Calculated properties

Formula, Symmetry, Functional, Crystallographic density Dx [g cm⁻³], Energy above the lowest-energy combination of other phases [meV per atom]
CrVW2O8, Cmmm, r2SCAN+U, 7.67, -1